{"compound": "K2YInO4", "space_group": "P2/m", "method": "PBEsol", "softest optical mode frequency at q = 0 (negative if unstable) [1/cm]": 104.8, "average high-frequency dielectric constant": 3.830, "mean long-wavelength refractive index": 1.957}
{"compound": "Ag2ZnPbTe4", "space_group": "I-42m", "method": "SevenNet-l3i5 (machine-learned potential)", "VRH shear modulus G [GPa]": 6.75, "Hill Young's modulus E_H [GPa]": 18.84, "single-crystal elastic constant C11 [GPa]": 35.25, "single-crystal elastic constant C12 [GPa]": 25.72, "single-crystal elastic constant C13 [GPa]": 28.16, "single-crystal elastic constant C33 [GPa]": 39.55}
{"compound": "Sr2ScTaO6", "space_group": "P4/mmm", "method": "r2SCAN", "softest optical mode frequency at q = 0 (negative if unstable) [1/cm]": -136.0}
{"compound": "SrCaSn2O6", "space_group": "Pmc21", "system": "with the lattice vectors of SrCaPb2O6", "method": "PBEsol", "static dielectric constant κ": 28.6}
{"compound": "Mn7S3Te4", "space_group": "Imm2", "method": "MACE-MPA-0 (machine-learned potential)", "remark": "not the ground state", "average volume per atom [Å3/atom]": 28.2}
{"compound": "Y2AlGaW2O12", "space_group": "P-3", "system": "with the lattice vectors of Sc2AlGaW2O12", "method": "r2SCAN", "static dielectric constant κ": 16.6}
{"compound": "Sc3Ir2Cu", "space_group": "Cmmm", "method": "r2SCAN", "formation enthalpy [eV atom⁻¹]": -0.87}
{"compound": "Ti3Fe3Ir3In2Ga", "space_group": "Imm2", "method": "PBEsol", "average volume per atom [Å3/atom]": 14.0}
{"compound": "Ca2Pd3Ga", "space_group": "R-3m", "method": "PBEsol", "bulk modulus K [GPa]": 99}
{"compound": "Be2Zn3CdSe2Te4", "space_group": "C2", "method": "PBEsol", "remark": "doubtful", "average high-frequency dielectric constant": 8.181, "mean long-wavelength refractive index": 2.860}
{"compound": "NaAg3TiS4", "space_group": "P-43m", "method": "PBEsol", "formation enthalpy [eV atom⁻¹]": -0.73}
{"compound": "Zr2AgIn", "space_group": "Pmm2", "method": "PET-MAD-S 1.6 (machine-learned potential)", "formation enthalpy [eV atom⁻¹]": -0.17}
{"compound": "NaBa2AgBr6", "space_group": "R3", "system": "at 0.5 GPa", "method": "PBEsol", "average volume per atom [Å3/atom]": 32.5}
{"compound": "Zn2YSnN", "space_group": "P4/mmm", "method": "r2SCAN", "average volume per atom [Å3/atom]": 17.5}
{"compound": "In2BSb3", "space_group": "I-4m2", "method": "PBEsol", "remark": "without LO-TO splitting", "top zone-centre optical mode [1/cm]": 452}
{"compound": "Zn4Se3Te", "space_group": "I-42m", "method": "r2SCAN", "static dielectric constant κ": 9.9}
{"compound": "K2PF5", "space_group": "I4mm", "method": "r2SCAN", "remark": "doubtful", "harmonic average of the effective mass of holes over crystal directions [m0]": 4.442}
{"compound": "Sc6NiRu2Ir3", "space_group": "C2/m", "system": "+2% [010] uniaxial strain", "method": "HSE06", "calculated energy band gap [eV]": 0.00}
{"compound": "HfZrMn4", "space_group": "F-43m", "method": "LDA", "net spin moment [μB/atom]": 0.37}
{"compound": "TiAuSi2", "space_group": "P4/mmm", "method": "SevenNet-0 (machine-learned potential)", "remark": "doubtful: it relaxed to a cell whose proportions differ from the given one's by over 8%", "single-crystal elastic constant C44 [GPa]": 32.77, "Poisson's ratio (Hill)": 0.399, "v_L (polycrystal) [km s⁻¹]": 4.441, "aggregate shear-wave velocity V_S [km s⁻¹]": 1.823, "θ_D from elastic constants [K]": 245.9}
{"compound": "Pb6Se5Te", "space_group": "C2/m", "method": "r2SCAN", "formation enthalpy [eV atom⁻¹]": -0.64}
{"compound": "LiCa2BiO", "space_group": "P4/mmm", "method": "MACE-MPA-0 (machine-learned potential)", "remark": "without LO-TO splitting", "top zone-centre optical mode [1/cm]": 277}
{"compound": "NaIrF6", "space_group": "R-3", "system": "uniaxial strain ∥ [1-100]: +3%, transverse dimensions constant", "method": "r2SCAN", "remark": "doubtful: the cells may be in different spin or electronic states, so their differences needn't come from the stated change; without LO-TO splitting", "top zone-centre optical mode [1/cm]": 669}
{"compound": "MgHf2C", "space_group": "R3m", "method": "HSE06", "remark": "doubtful: it includes the strain energy of another functional's geometry", "formation enthalpy [eV atom⁻¹]": -0.54}
{"compound": "LaGaSeS", "space_group": "Pm", "method": "HSE06", "calculated energy band gap [eV]": 1.08}
{"compound": "InScCu4", "space_group": "F-43m", "method": "HSE06", "formation enthalpy [eV atom⁻¹]": -0.31}
{"compound": "Bi2Te2O7", "space_group": "C2/m", "system": "-1% [100] uniaxial strain", "method": "r2SCAN", "average volume per atom [Å3/atom]": 16.9}
{"compound": "ZrV3P2", "space_group": "I4mm", "method": "MS-B86bl", "mean density of states in a window of roughly ±0.2 eV centred on E_F [states/eV per atom]": 0.739}
{"compound": "ZrPtZn", "space_group": "P-62m", "system": "with the lattice vectors of ZrPtAl", "method": "HSEsol", "calculated energy band gap [eV]": 0.00}
{"compound": "Hf2Pb", "space_group": "I4/mmm", "method": "LDA+SOC", "mean density of states in a window of roughly ±0.2 eV centred on E_F [states/eV per atom]": 0.569, "mean carrier speed at the Fermi energy [10⁵ m/s]": 3.300}
{"compound": "BaSrS2O8", "space_group": "R-3", "system": "at 10 GPa", "method": "PBEsol", "calculated smallest valence-to-conduction band gap at the same k-point [eV]": 6.561}
{"compound": "LaAg2Al2", "space_group": "I4/mmm", "system": "pressurized to 6 GPa", "method": "HSEsol", "mean density of states in a window of roughly ±0.2 eV centred on E_F [states/eV per atom]": 0.429}